DFT results

single H atom trapped in an O vacancy in low-density amorphous InGaZnO4 (5.24 g cm⁻³) by HISS (remark: a learned potential made the glass; not checked against measurements) -> standard deviation over sites of the lowest single-hop barrier, charge +1, from H on metal to a hydroxyl 0.36 eV
H_O centre in a-In2O3 computed in 150-atom cells by HSE06 (relaxed in HSE06) (remark: a learned potential made the glass; not checked against measurements; only 5 of 12 sites gave a value; in r2SCAN it would probably ionise first at some sites) -> standard deviation over sites of the lowest single-hop barrier, charge +1, from H on metal to a hydroxyl 0.30 eV